formula & symmetry & method & result \\
\hline
ordered Mg0.75Zn0.25O & Pm-3m, cubic & DFT (r2SCAN) & polycrystalline shear modulus in the Voigt-Reuss-Hill approximation 121.0 GPa; Hill-averaged Young's modulus 295.3 GPa; total-energy difference E − E_P4/mmm -1.74 meV/atom; Voigt-Reuss-Hill Poisson ratio ν_VRH 0.220; polycrystalline P-wave velocity 8.682 km/s \\
ordered Zr0.25Ti0.75Si & Pm, monoclinic & PET-MAD-S 1.6 (machine-learned potential) & polycrystalline shear modulus in the Voigt-Reuss-Hill approximation 93.18 GPa; Hill-averaged Young's modulus 227.4 GPa; Voigt-Reuss-Hill Poisson ratio ν_VRH 0.220; polycrystalline P-wave velocity 7.496 km/s; speed of sound (shear waves, polycrystal) 4.490 km/s; θD from the mean sound velocity 592.0 K \\